Simulation summary

Q: What does DFT-HSE06 give for P on the N site in orthorhombic LaCN₂F (Cmcm) (1 out of 20)?
A: The energy of substitution is 3.00 eV.

Task: estimate the DFT-r2SCAN result for the neutral Ge vacancy (site 1 of 5) in triclinic Ge₅Si₇C₄ (P1) (32 atoms per supercell).
Answer: maximum host-atom displacement 2.141 Å

Task: estimate the DFT (LDA) result for In on the Pb site in a sheet of CaPb₂O₂Cl₂ (1 out of 10) (remark: doubtful).
Answer: conduction band minimum below the vacuum level 4.77 eV

Q: What does DFT-r2SCAN give for cubic MgZrRhIn (F4̄3m)?
A: The volume per atom is 18.0 Å³/atom.

Q: What does HSEsol give for orthorhombic V₂WCr₃(100) surface (Cmmm) (6.2 Å slab)?
A: The computed energy gap is 0.00 eV.

Q: What does BEEF-vdW give for monoclinic EuGa(001) surface (C2/m) (5.2 Å slab)?
A: The density of states N(E) averaged over approximately EF ± 0.2 eV is 1.129 states/eV per atom, the near-EF spin polarization is 17.19 % and the maximum local spin moment is 6.693 μ_B.

Q: What does optB86b-vdW give for WC-type VN (P6̄m2)?
A: The density of states N(E) averaged over approximately EF ± 0.4 eV is 0.249 states/eV per atom.

Task: estimate the DFT-r2SCAN result for NaTaBr6 (C2/m) (remark: doubtful).
Answer: CBM effective mass 1.49 m_0

Task: estimate the DFT-PBEsol result for hexagonal BaLaTe₂ (P6₃/mmc).
Answer: density of states N(E) averaged over approximately EF ± 0.4 eV 0.505 states/eV per atom

Q: What does DFT-PBEsol give for orthorhombic TlCO₂H(001) surface (Pnna) (8.7 Å slab)?
A: The conduction band minimum below the vacuum level is 3.28 eV.

Task: estimate the DFT-r2SCAN result for a sheet of Ga2TeSe (P63mc) (3 layers).
Answer: CBM effective mass 0.16 m_0

Task: estimate the PBEsol+SOC result for cubic PuB₁₂ (Fm3̄m).
Answer: density of states N(E) averaged over approximately EF ± 0.4 eV 0.264 states/eV per atom, maximum local spin moment 3.758 μ_B and maximum on-site orbital magnetic moment (absolute value) 1.494 μ_B